crystal; symmetry; case; theory; remark; surface energy γ [J m-2]
ScIrGe; #62; (100)-oriented surface; r²SCAN+rVV10; -; 2.08
GdNiGa3Ge; I4/mmm; (118) surface; r²SCAN; -; 0.86
Cu4Mo5O17; P-1; (10-1) surface; r²SCAN; -; 0.45
PtAgBi2; P-3m1; (02-21) surface; r²SCAN+rVV10; -; 0.85
Hf₃C₂; #70; (103)-oriented surface; r²SCAN; -; 2.06
TiNbAlC; #164; (0001)-oriented surface; r²SCAN; -; 2.32
Cu₂VO₃(PO₄); #9; (11-1)-oriented surface; r²SCAN+U+rVV10; -; 0.73
TaSe4; P4/mcc; (110) surface; r²SCAN; -; 0.06
pseudobrookite-type MgTi₂O₅; -; (023)-oriented surface; r²SCAN+rVV10; -; 1.03
Zr5Ir3; P63/mcm; (11-22) surface; r²SCAN; perhaps lowered by a distortion; 1.76
galaxite (MnAl₂O₄); -; (100)-oriented surface; r²SCAN+U+rVV10; -; 1.69
Ta11Pt4; P42/mnm; (301) surface; r²SCAN; -; 2.85
D88 Ti₅Si₃; -; (10-11)-oriented surface; r²SCAN; -; 2.36
Li₃Ba₂TaN₄; #15; (11-1)-oriented surface; r²SCAN; perhaps lowered by a distortion; 0.80
ThFeAl₄; #51; (012)-oriented surface; r²SCAN; -; 1.49
Na₉ScMo₆O₂₄; #148; (11-20)-oriented surface; r²SCAN; -; 0.41